DFT results

formation of H2SO4 and GeH(OH)2(OGeH3) from S(O)2(OH)(OOH) and GeH(OH)2(GeH3) in aqueous solution, un-ionized molecules at 1 M in pure water, without explicit solvation by LC-ωPBE-D3(BJ)/SMD//B3LYP-D4 (remark: checked against only a few measurements) → Gibbs energy of reaction at 25 °C -398.4 kJ/mol
additional O atom in a-Ta39Al14N47, in one cell, at the most stable site, with nearby atoms Al 1.78, Al 1.81, Ta 2.18, Ta 2.29 Å away by r2SCAN meta-GGA (remark: a most stable site has a host atom moved to another place, and a lower one may have been missed; a learned potential made the glass) → vibrational frequency of O in the fixed host (lowest of three modes) 400 cm⁻¹, vibrational frequency of O in the fixed host (middle of three modes) 476 cm⁻¹, vibrational frequency of O in the fixed host (highest of three modes) 662 cm⁻¹
As vacancy near the interface of Al2O3 on As-terminated In0.5Ga0.5As(001), 6.8 Å deep in In0.5Ga0.5As, measured from interface 1 (upper As-terminated (001) face of In0.5Ga0.5As against Al2O3), 2 Ga + 2 In neighbours by TASK (remark: one site in one model; a metastable level in HSE06; the defect moves or rebonds away from this site; includes a wider rearrangement of the stack; not converged with the cell's size; the same calculation in HSE06 missed its lab check) → transition level above valence band of In0.5Ga0.5As (-2/-3) 0.67 eV
polar orthorhombic Hf0.5Zr0.5O2 (space group 29) with cation-site Ba at 6.25% and compensating O vacancies on 3.12% of the O sublattice, film orientation (111), +2% biaxial strain, single quasi-random Hf15Zr15Ba2O62 supercell, lowest unconstrained path located for switching 32 formula units by HSE06 on r2SCAN+rVV10 geometries (remark: the polar phase is strongly distorted) → computed band gap (at the transition state) 5.28 eV
perovskite (BaTiO3)_8 cell with 1 O missing and Zn occupying 1 of the Ti positions, lowest-energy configuration found, zero stress, space group Cm, pseudocubic axes with a ≤ b ≤ c by r2SCAN+rVV10 (remark: not checked against measurements; includes local shifts around the defects) → mean polar displacement of Ti along a 0.059 Å, mean polar displacement of Ti along b 0.059 Å, mean polar displacement of Ti along c 0.074 Å
intergranular diffusion of titanium along the Σ3(112)[1-10] symmetrical tilt boundary of bcc molybdenum by DFT (PBEsol) (remark: the same calculation in r2SCAN missed its lab check) → energy of the substitutional Ti above the most stable state of Ti there 0.00 eV, energy of the pair of substitutional Ti and a vacancy on Mo sites above the most stable state of Ti there 2.70 eV
clean Pd(111) single-crystal surface, ordered monolayer of the thiol C6H6S (R-SH → RS* + ½ H2, R = phenyl), areal density 3.81 nm⁻², 2-molecule supercell by optB88-vdW on rev-vdW-DF2 geometries (remark: not checked against measurements; r2SCAN+rVV10's magnetism here may be an artefact) → reaction energy per molecule (from the uncoated surface and the gas, negative if favourable) -1.92 eV
the reaction Ir(MeCp)(chd)* → Ir(chd)* + (MeCp)* on Ir(211) precovered with 7.7 O per nm², 1.82 nm² cell, chd: 1,3-cyclohexadiene by harmonic transition-state theory on rev-vdW-DF2 (remark: this method missed its lab check on clean surfaces' barriers; may be too fast, as any rise to the separated fragments isn't counted) → log10 of the reaction probability per collision from the gas (300 °C, if the layer doesn't block it) 0.0